According to r2SCAN+rVV10, LiTlLaTe₄ (No. 129) has a minimum site-exchange energy of two unlike atoms of -0.12 eV.

At the r2SCAN level, Ca2MgPt2 (Immm) shows a minimum site-exchange energy of two unlike atoms of 1.09 eV.